Computed values

isolated neutral H–Sn diatomic system, head-on approach along the lowest potential curve found, at the stated c.m. energy | scalar-relativistic CCSD(T) (remark: not checked against measurements) | internuclear separation at closest approach for E = 1 eV: 1.229 Å | internuclear separation at closest approach for E = 3 eV: 1.147 Å | internuclear separation at closest approach for E = 10 eV: 0.980 Å | internuclear separation at closest approach for E = 30 eV: 0.766 Å | internuclear separation at closest approach for E = 100 eV: 0.526 Å | internuclear separation at closest approach for E = 300 eV: 0.3546 Å
an isolated pair of neutral F and Na atoms, lowest electronic state found, head-on collision, by centre-of-mass energy | scalar-relativistic PBE0 (remark: not checked against measurements) | internuclear separation at closest approach for E = 1000 eV: 0.3059 Å | internuclear separation at closest approach for E = 3000 eV: 0.1751 Å